DFT results

According to GFN1-xTB (tight binding), TiB3N4 in Pm, no. 6 has a lowest optical phonon frequency at Γ (imaginary shown as negative) of 185.2 cm^-1.